Compound & Space group & Case & Theory & Bulk modulus B [GPa] \\
\hline
YPdAu4 & Cmcm & - & PBEsol & 147 \\
ZrTaCoNi3 & Cm & Cm order with 42% unlike pairs & SevenNet-0 (machine-learned potential) & 189 \\
ordered CaS$_{0.25}$Se$_{0.75}$ & R$\bar{3}$m & - & PBEsol & 54 \\
NiAu$_2$ & Cmcm & - & MACE-MPA-0 (machine-learned potential) & 145 \\
Mg3Y3RhAgAu & P-6 & - & PET-MAD-S 1.6 (machine-learned potential) & 65 \\
GeBr$_2$ & P$\bar{3}$m1 & - & vdW-DF-C09 & 23 \\
Pd$_2$AuCuSn$_4$ & P$\bar{3}$m1 & - & PBEsol & 107 \\
K$_2$Te$_5$ & C2/m & - & PBEsol & 21 \\